When the CdC6H6O6N2·5H2O(001) surface [C2/c, #15] is calculated with r2SCAN+rVV10, the surface energy is 1.6 J/m2.
We ran r2SCAN meta-GGA on the RuIr2Si2(11-23) surface [P-6m2, #187] and found that its surface energy is 1.1 J/m2.
When the KInSb4(103) surface [Pnma, #62] is calculated with r2SCAN+rVV10, the surface energy is 0.6 J/m2.
When the Sc2PdAg(103) surface [P4/mmm, #123] is calculated with r2SCAN meta-GGA, the surface energy is 1.3 J/m2.
When the antiperovskite Fe3CuN(100) surface is calculated with r2SCAN meta-GGA, the surface energy is 1.7 J/m2.
When the Sm2Ir2Ga(001) surface [Immm, #71] is calculated with r2SCAN meta-GGA, the surface energy is 1.1 J/m2.
When the (110) surface of Mg16ZrSn8Ge7P32 [I-4] is calculated with r2SCAN meta-GGA, the surface energy is 0.8 J/m2.
We ran r2SCAN meta-GGA on the Ti3Mo3B4(100) surface [Amm2, #38] and found that its surface energy is 3.5 J/m2.
When the (21-30) surface of Zr5BBi3 [P63/mcm] is calculated with r2SCAN meta-GGA, the surface energy is 1.0 J/m2.
We ran r2SCAN meta-GGA on the SrNi4Sn2(101) surface [I4/mcm, #140] (ISPIN = 1) and found that its surface energy is 1.2 J/m2.
We ran r2SCAN meta-GGA on the (010) surface of CdZn3O4 [Pmn21] and found that its surface energy is 1.0 J/m2.
We ran r2SCAN meta-GGA on the CdHf4N3(10-10) surface [P63/mmc, #194] and found that its surface energy is 1.9 J/m2.